First-principles data

| Crystal | Symmetry | System | Functional | Remark | Result |
|---|---|---|---|---|---|
| ZrB2 | P6/mmm | interstitial Ir atom | optB86b-vdW on r2SCAN geometries | not checked against measurements; may not be converged with the cell's size; it pushes an atom of B off its site | dissolution energy of Ir, referenced to bulk Ir 7.72 eV |
| single H atom on free-standing monolayer 1H-MoS2 with O substituting one S in the top layer | - | where it lands from above | r2SCAN+rVV10 | - | highest harmonic wavenumber of the guest with the sheet frozen 3646 1/cm; 2nd highest harmonic wavenumber of the guest with the sheet frozen 734 1/cm; 3rd largest harmonic wavenumber from the guest-only partial Hessian (sheet fixed) 683 1/cm |
| RhCl(CO)2* → RhCl(CO)* + CO* over RhAl(110) terminated by Al and Rh, CH3 precoverage 5.9 nm⁻² | - | surface cell area 1.01 nm² | r2SCAN+rVV10//rev-vdW-DF2 | the same calculation in rev-vdW-DF2 missed its lab check on clean surfaces' barriers; any barrier to entering the layer is left out | apparent activation energy relative to the gas-phase reactant -2.68 eV |
| sapphire (Al2O3) | - | Y atom occupying an Al lattice site paired with a Mg atom occupying an Al lattice site, charge 0, spin 1/2, about C1 symmetry, nucleus: O with 4 Al at 1.86 to 1.99 Å, 2.55 Å from the atom with the most spin | r2SCAN on HSE06 geometries | - | nuclear quadrupole coupling constant of ¹⁷O 1.59 MHz; local spin population from Voronoi analysis 0.061 electrons |
| wurtzite GaN | P63mc | Cd atom occupying a Ga lattice site paired with an As atom occupying a N lattice site, charge 0, spin 1/2, about Cs symmetry, nucleus: Ga with 3 N at 1.92 to 1.94 Å and 1 As at 2.28 Å, 2.28 Å from the atom with the most spin | DD-PBE0 on HSE06 geometries | the isotropic part lacks core polarization | gallium-69 contact hyperfine constant -43.4 MHz; b(⁶⁹Ga) (axial hf term, A∥ = a + 2b) 2.35 MHz |
| a-SiOₓ with x = 1.75 and one extra Co atom | - | charge state +3, averaged over the lowest-energy site in each cell | r2SCAN | the glass is a bond-switching model; charge or spin leaves the guest in some cells | total magnetization 3 μ_B |
| the aqueous cleavage of the Si-Cl bond of Si(SiH3)3-Cl (a cluster model of silicon after a halogen's etch) by F⁻ | - | 4 further explicit waters, etchant at 1 mol/L, associative path | ωB97M-V/SMD//B3LYP-D4 | this method missed its lab check; rough, as its top isn't a saddle | gas-phase electronic contribution to ΔG‡ at 25 °C -70.1 kJ mol⁻¹; continuum solvation term of the activation Gibbs energy ΔG‡ at 25 °C 38.2 kJ mol⁻¹; ZPE contribution to ΔG‡ at 25 °C 6.6 kJ mol⁻¹; thermal enthalpy term ΔH‡_therm of the Gibbs energy of activation at 25 °C 0.8 kJ mol⁻¹; −TΔS contribution to ΔG‡ at 25 °C 51.7 kJ mol⁻¹ |
| Ru | P63/mmc | ordered alloy with Ga on 1 of 16 Ru sites, neutral Ru15Ga cell of symmetry P-6m2, in tension along [0001], other stresses relaxed | RPBE | not checked against measurements; earlier instabilities weren't tested; the pure host has one before its peak | theoretical tensile strength, taken at the first true-stress peak 28.5 GPa; engineering strain corresponding to the ideal tensile strength 12.5 %; change in ideal tensile strength relative to the pure host -28.6 % |
| amorphous SiO2 on amorphous InGaZnO4 | - | Zn atom (bonded to 1 N at 1.91 Å and 3 O at 1.92 to 2.08 Å; bonded to the added N; 0.5 Å into the amorphous InGaZnO4 from the interface) at an O vacancy with added N (charge +1; 0.3 Å into the amorphous InGaZnO4 from the interface) in a stack | HSE06 ΔSCF | atoms' shifts narrowly missed their lab check; one small model of the interface; includes a wider rearrangement of the stack | Zn 2p core-level shift (CLS) referenced to the same atom in the defect-free cell 0.39 eV |
| gas-phase reaction between WOCl4 and HBr yielding the addition product W(OH)BrCl4 | - | - | ωB97M-V//ωB97X-D3(BJ) | not checked against measurements | enthalpic barrier at 298 K from infinitely separated reactants along the singlet reaction path 95.0 kJ mol⁻¹ |
| (0001)-oriented AlN whose top aluminum layer is 75% OH-capped and 25% H2O-capped | - | etch step *Al + *OH + HBr(g) → *Al-Br + H2O(g) (HBr turning OH into H2O), 1.00 nm² surface cell | RPBE//r2SCAN+rVV10 | not checked against measurements; includes a rearrangement after desorption; other bonds change too; the polar slab has an unscreened field; the surface is metastable, as it has a lower form | desorption energy of the gas-phase product -0.53 eV |
| gallium zinc oxide (amorphous, 1 Ga per 1 Zn) | - | O atom (bonded to 2 Ga and 2 Zn; to 2 Ga and 1 Zn without the defect; 2.59 Å from the defect) at interstitial H (charge -1; as H on metal; nearest metals Ga at 1.6 Å, Zn at 2.2 Å, Ga at 2.5 Å, Zn at 2.9 Å and Zn at 3.0 Å) | LAK on r2SCAN geometries | such values missed their lab check; a learned potential made the glass; usually not the lowest form at this charge | ¹⁷O quadrupole coupling constant (C_Q) 3.20 MHz |
| HfZrO4 | Pc | S atom occupying an O lattice site, at an O site coordinated by 2 Hf and 1 Zr (mean distance 2.11 Å), magnetic moment 1 μB in charge state +3 and 0 μB in charge state +2, metastable configuration in charge state +3 | r2SCAN | one charge is never the lowest (negative U); one charge would lose its carrier to a band; from an extrapolated curve; such values missed their lab check | energy released on relaxing charge state +3 from the equilibrium geometry of charge state +2 to its own 0.71 eV; Huang–Rhys factor S for relaxation in charge state +3 from the geometry of charge state +2 22 |
| monoclinic HfO2 | P21/c | N on O's site next to S on O's site, in its lowest form at each charge | DD-r2SCAN | not checked against measurements | lowest principal value of the force dipole tensor at defect charge q = -1, Fermi level at the top of the valence band (positive when it dilates the crystal) -0.2 eV; intermediate principal component of the defect elastic dipole in charge state -1, Fermi energy at the valence-band maximum, positive for a defect that expands the host 12.3 eV; most positive principal value of the elastic dipole tensor for charge state -1, Fermi level pinned at the VBM (positive for an expansive defect) 25.3 eV |
| an intermediate of the gas-phase insertion Ru(CH3)Cp(CO)2 + SiF2 → Ru(SiF2CH3)Cp(CO)2 | - | singlet, with both the old and the new bonds | ωB97X-V | - | overall charge on the first reactant's atoms by Hirshfeld (stockholder) partitioning 0.09 e |
| amorphous In-Ga-Zn oxide (In:Ga:Zn = 1:3:6) | - | In atom (bonded to 5 O at 2.08 to 2.28 Å), defect-free, quenched sample 8 | r2SCAN with semicore states | such values missed their lab check, which had only other elements; a learned potential made the glass | C_Q(¹¹⁵In) 104 MHz |
| Ru(CH2CHCH2)2 + SiH2Cl2 → Ru(CH2CHCH2)2(SiH2Cl)Cl (gas phase, oxidative addition) | - | - | ωB97X-D3(BJ) | a species has a lower, rearranged form | distance in the product between the formerly bonded Si and Cl atoms 2.60 angstrom; Mayer bond order between the formerly bonded Si and Cl atoms in the product 0.30; Ru–Si internuclear separation for the product's new bond 2.34 angstrom; Mayer bond order of the product's new ruthenium–silicon bond 0.81; Ru–Cl internuclear separation for the product's new bond 2.35 angstrom; Mayer bond order of the product's new ruthenium–chlorine bond 0.74 |
| Si-H oxidation in Si(OSiH3)2(SiH3)-H by H2O2 with NH3 in water (Si native oxide cluster model) | - | stepwise oxidation mechanism, with 3 additional explicit waters, etchant as a preformed complex at 1 M | r2SCAN-D4/SMD//B3LYP-D4 | this method missed its lab check | complexation free energy at 25 °C (reactant complex minus separated reactants) 31.5 kJ mol⁻¹; Gibbs energy of activation for TS1 measured from the separated reactants (Si-O formation and H transfer, 25 °C) 31.8 kJ mol⁻¹; ΔG(INT) vs. separated reactants (adduct, 25 °C) 15.7 kJ mol⁻¹; Gibbs free energy of TS2 (H–O formation, Si–H and O–O cleavage, H transfer) relative to the separated reactants at 25 °C 23.1 kJ mol⁻¹; product-complex free energy at 25 °C, referenced to the free reactants -438.5 kJ mol⁻¹ |
| (Be, Ti)-codoped GaN in the rocksalt structure (12.5% and 12.5% of cation sites, respectively) | - | no applied stress, one SQS realization with cell contents Ga36Be6Ti6N48 | HSE06 on r2SCAN+rVV10 geometries | the same calculation in r2SCAN+rVV10 missed its lab check | energy relative to the wurtzite phase 720.5 meV per formula unit |
| I-covered CoSi2(111), Si-Co-Si trilayer terminated (3.6 I per nm², starting from the bare surface) | - | reaction 1/2 I2(g) → I(surface), 1.10 nm² surface cell | rev-vdW-DF2//r2SCAN+rVV10 | not checked against measurements | mean energy change of the reaction on going from zero to this coverage -1.44 eV; average reaction energy from 0.9 per nm² to this coverage -1.44 eV |
| bare surface of amorphous InGaZnO4 | - | band of the antisymmetric deformation of CH3 bonded to Al (4 modes per cell) at the reacting site before the step AlMe2* → AlMe* + Me* (earlier: AlMe3 monomer dissociates at its bond to Me), cell area 1.2 nm² | r2SCAN+rVV10 | such values missed their lab check in r2SCAN+rVV10; one small patch, and a learned potential made the glass | minimum harmonic wavenumber among the band's modes 1433 1/cm; harmonic frequency ω of the band's highest-frequency mode 1445 1/cm |
| galena (PbS) | Fm-3m | interstitial Cl atom | HSE06 | a lower state may be missing; the guest may have taken a host atom's site; spin-orbit coupling matters here, and is left out; this method missed its lab check | (+1/-1) charge transition level above the VBM 0.53 eV; (+1/-1) charge transition level below the CBM 0.28 eV |
| SiH3CH3 adsorbate on the Si termination of hexagonal MoSi2(10-11) | - | - | r2SCAN+rVV10//rev-vdW-DF2 | the same calculation in rev-vdW-DF2 missed its lab check on binding energies | Gibbs adsorption energy within the harmonic approximation at 200 °C and 10 Pa 0.72 eV; Gibbs adsorption energy within the harmonic approximation at 300 °C and 10 Pa 0.93 eV; Gibbs adsorption energy within the harmonic approximation at 400 °C and 10 Pa 1.13 eV |
| beta-Ga2O3 | C2/m | Sn atom occupying a Ga lattice site paired with a Ca atom occupying a Ga lattice site, charge +1, spin 1/2, on the Ga site with 6 O at a mean 2.00 Å and the Ga site with 6 O at a mean 2.00 Å, about C1 symmetry, nucleus: Sn with 6 O at 2.02 to 2.10 Å, part of the defect, 5.03 Å from the atom with the most spin | HSE06 | the isotropic part lacks core polarization | smallest-magnitude ¹¹⁹Sn A-tensor principal component 2.63 MHz; intermediate-magnitude principal component of the tin-119 hyperfine interaction 3.52 MHz; largest-magnitude ¹¹⁹Sn A-tensor principal component 3.57 MHz |